Simulation summary

compound	space group	expt.	theory	remark	heat of formation [eV atom⁻¹]
TiNbC2	P-6m2	-	PET-OMAD-S (machine-learned potential)	-	-0.54
CoNiFe	Imm2	-	MACE-MPA-0 (machine-learned potential)	-	0.01
zinc-blende BP	F-43m, cubic	formation enthalpy = -27.6 kcal/mol (cubic, 298 K)	RPA@r2SCAN	-	-0.52
tetragonal Cu₂CdPbTe₄	I-42m, tetragonal	-	GGA-PBEsol	-	-0.12
cubic CaSn₃Se₄	Pm-3m, cubic	-	BEEF-vdW	-	-0.84
rhombohedral MgSrF₂	R-3m, rhombohedral	-	GGA-PBEsol	-	-2.31
tetragonal In₃BiTe₄	I4/mmm, tetragonal	-	WC	doubtful: it includes the strain energy of another functional's geometry	-0.24
Ag2CuAl3	P-3m1	-	HSE	-	0.03